With a mean-field microkinetic model on RPBE//rev-vdW-DF2 (worse than guessing on published processes), we obtain for Mo deposition on an Mo(110) substrate by thermal ALD with sequential exposures to Mo(C6H6)(CO)3 and then CH3OH (doses: 10 Pa for 2 s then 100 Pa for 10 s, with 5 s purges) (remark: this model missed its lab check; the model has no sink for the precursor's carbon, so any that stays limits growth; saturation is unsure, as dense layers rebuild the surface; self-limited growth, with solid C favoured; the precursor alone deposits more if its residues can form a compound; not yet steady; growth that counts as self-limited may still rise with the dose) a net number of Mo atoms deposited per unit area per cycle at 200 °C of 4.8 atoms/nm².

Calculations on a thermal ALD process for MoSi2 with a MoI4 dose, then a SiH3N(CH3)2 dose, on Mo/Si-terminated tetragonal MoSi2(110) (doses: 10 Pa for 2 s then 100 Pa for 10 s, with 5 s purges) with a mean-field microkinetic model on r²SCAN+rVV10//rev-vdW-DF2 (worse than guessing on published processes) (remark: this model missed its lab check; growth from the precursor alone may be false; some by-products' volatility is assumed; saturation is unsure, as dense layers rebuild the surface; self-limited growth) yield a net number of Mo atoms deposited per unit area per cycle at 400 °C of 0.21 atoms/nm² and a net number of Si atoms deposited per unit area per cycle at 400 °C of 0.42 atoms/nm².

With a mean-field microkinetic model on optB88-vdW//rev-vdW-DF2 (worse than guessing on published processes), we obtain for MoF5/(CH3)2NNH2 thermal ALD of Mo2N on Mo/N-terminated β-Mo2N(001) (doses: 10 Pa for 2 s then 100 Pa for 10 s, with 5 s purges) (remark: this model missed its lab check; the model lacks some of a nitride's states, so a lack of growth may be false; growth from the precursor alone may be false; no growth of Mo2N; that may be false, as this functional puts deposition too far uphill) a net number of Mo atoms deposited per unit area per cycle at 100 °C of 0.00 atoms/nm² and a net number of N atoms deposited per unit area per cycle at 100 °C of 0.00 atoms/nm².